Computed values

| Crystal | Case | Method | Remark | Result |
|---|---|---|---|---|
| clean (100)-oriented TiN surface | C atom (in C10H24N3W; bonded to 3 H and C; one of 6 alike) of the adsorbed product of the step W(NtBu)2(NMe2)2 → W(NtBu)2(NMe2)* + NMe2*, adsorbed at a surface density of 0.86 × 10¹⁴ per cm² | r2SCAN ΔSCF on r2SCAN+rVV10 geometries | its lab check passed, but had no case like this; the product may have lower forms; the hole is probably overscreened in this small cell | core-level C 1s binding energy (from the Fermi level, calibrated to one measured line) 285.52 eV |
| bare a-HfO2 surface | C atom (in C2H5S; bonded to 2 H, C and S) of reacted EtSH (split into C2H5S (on Hf) and H (on O)), adsorbed at a surface density of 0.84 × 10¹⁴ per cm² | PBEsol ΔSCF on r2SCAN+rVV10 geometries | its lab check passed, but had no case like this; one small patch, and a learned potential made the glass; other products may be lower | core-level C 1s binding energy (from the vacuum level of the adsorbate-free surface, calibrated to one measured line) 289.87 eV |
| hydroxylated wurtzite ZnO(0001) (5.6 bridging OH/nm²) | C atom (in C3H9Sn; bonded to 3 H and Sn; one of 3 alike) of the adsorbed product of the step O-H* + SnMe4 → O-SnMe3* + CH4, adsorbed at a surface density of 0.92 × 10¹⁴ per cm² | PBEsol ΔSCF on r2SCAN+rVV10 geometries | its lab check passed, but had no case like this; the slab has an unscreened polarization field; the slab's own field lowers the top's lines by roughly 0.2 eV against the substrate's; the product may have lower forms | core-level C 1s binding energy (from the vacuum level of the adsorbate-free surface, calibrated to one measured line) 288.28 eV |
| clean (100)-oriented MgO surface | C atom (in C5HF6O2; bonded to H and 2 C) of reacted hexafluoroacetylacetone (enol) (split into C5HF6O2 (on Mg) and H (on O)), adsorbed at a surface density of 0.71 × 10¹⁴ per cm² | HSE06 ΔSCF on r2SCAN+rVV10 geometries | its lab check passed, but had no case like this; other products may be lower; less sure, as electrons probably drifted into a level that the hole pulls down | core-level C 1s binding energy (from the vacuum level of the adsorbate-free surface, calibrated to one measured line) 289.50 eV |
| clean Co(0001) surface | C atom (bonded to H, 2 C and Ru; one of 5 alike) of intact adsorbed RuCp2, adsorbed at a surface density of 1.19 × 10¹⁴ per cm² | RPBE ΔSCF on r2SCAN+rVV10 geometries | its lab check passed, but had no case like this; partly dissociated, with a bond stretched by over 18%; at best metastable, as a reacted form is lower | core-level C 1s binding energy (from the Fermi level, calibrated to one measured line) 284.67 eV |
| hydroxylated (-111) face of monoclinic-phase ZrO2 bearing 4.5 bridging OH groups per square nanometer | C atom (bonded to H and 2 C; one of 5 alike) of intact adsorbed PhSH, adsorbed at a surface density of 0.75 × 10¹⁴ per cm² | r2SCAN ΔSCF on r2SCAN+rVV10 geometries | its lab check passed, but had no case like this; at best metastable, as a reacted form is lower | core-level C 1s binding energy (from the vacuum level of the adsorbate-free surface, calibrated to one measured line) 289.67 eV |
| β-Si3N4 (0001) facet functionalized with NH2 at 6.0/nm² and NH at 6.0/nm² | C atom (in C6H14O3V; bonded to H, O and 2 C; one of 2 alike) of the adsorbed product of the step N-H* + VO(OiPr)3 → N-VO(OiPr)2* + iPrOH, adsorbed at a surface density of 0.67 × 10¹⁴ per cm² | r2SCAN ΔSCF on r2SCAN+rVV10 geometries | its lab check passed, but had no case like this; the product may have lower forms | core-level C 1s binding energy (from the vacuum level of the adsorbate-free surface, calibrated to one measured line) 290.72 eV |
| hydroxylated cubic bixbyite In2O3(111) (3.4 bridging OH/nm²) | C atom (in C5HF6O2; bonded to 3 F and C; C-F 1.32 to 1.35 Å, C-C 1.55 Å) of reacted hexafluoroacetylacetone (enol) (split into C5HF6O2 (on In) and H (on O)), adsorbed at a surface density of 0.56 × 10¹⁴ per cm² | PBEsol ΔSCF on r2SCAN+rVV10 geometries | its lab check passed, but had no case like this; other products may be lower; less sure, as electrons probably drifted into a level that the hole pulls down | core-level C 1s binding energy (from the vacuum level of the adsorbate-free surface, calibrated to one measured line) 296.47 eV |